Calculated properties

formula & symmetry & system & theory & remark & formation energy [eV] \\
\hline
Li2RhGa & F-43m & neutral Li vacancy (next to 4 Ga and 4 Li), 32-atom cell, from the pure elements & HSE06 & doubtful: it includes the strain energy of another functional's geometry & 1.06 \\
Ca₂Ni₄P₃Zn & No. 115 & neutral Ni vacancy (site 2 of 3), 30 atoms per supercell, pure elements as reference & PET-OMat-S (machine-learned potential) & - & 1.17 \\
LaNiRhSbSn & No. 129 & neutral Rh-on-Sb antisite, 30 atoms per supercell, pure elements as reference & PBEsol & - & 2.61 \\
In₅Ir & No. 51 & neutral In vacancy (site 3 of 4), In-rich environment, 24 atoms per supercell & r²SCAN+SOC & doubtful: it includes the strain energy of another functional's geometry & 0.82 \\
CuHf₄Pd & No. 65 & neutral Cu vacancy, 36 atoms per supercell, pure elements as reference & r²SCAN+D3(BJ)-ATM & - & 1.34 \\
GeInPt₅ & No. 123 & neutral In vacancy, 28 atoms per supercell, pure elements as reference & PBEsol & - & 3.50 \\
Al₂CuYb & No. 12 & neutral Al-on-Yb antisite (20-fold site), 36 atoms per supercell, pure elements as reference & SevenNet-l3i5 (machine-learned potential) & - & 1.90 \\
H₄La₂Po & No. 166 & neutral Po vacancy, 49 atoms per supercell, pure elements as reference & PBEsol & - & 3.08 \\
In4Ga2PAs5 & Pmm2 & neutral In vacancy (site 1 of 4), 24-atom cell, from the pure elements & SG4 & - & 3.21 \\
Ti5Co3 & P63/mcm & neutral Ti interstitial, 32-atom cell, Co-rich & HSE06 & doubtful: it includes the strain energy of another functional's geometry & 0.75 \\
antimony phosphide & No. 2 & neutral Sb vacancy, P-rich environment, 36 atoms per supercell & PET-OMat-S (machine-learned potential) & doubtful: it includes the strain energy of another functional's geometry & 0.62 \\
Ba5Ca & P4/mmm & neutral He interstitial, 24-atom cell, Ca-rich & PET-MAD-S 1.6 (machine-learned potential) & - & 0.77 \\
AlPtZn₂ & No. 194 & neutral Al vacancy, 32 atoms per supercell, pure elements as reference & r²SCAN+SOC & doubtful: it includes the strain energy of another functional's geometry & 1.80 \\
AgMo₆Pt & No. 200 & neutral Ag-on-Pt antisite, 32 atoms per supercell, pure elements as reference & rSCAN & doubtful: it includes the strain energy of another functional's geometry & 2.13 \\
Cs3SO4F & P-43m & neutral O interstitial, 36-atom cell, from the pure elements & HSE06 & doubtful: it includes the strain energy of another functional's geometry & 3.46 \\
InSr₂Zn₇ & No. 115 & neutral Zn vacancy (site 1 of 5), 30 atoms per supercell, pure elements as reference & PET-OMat-S (machine-learned potential) & - & 0.88 \\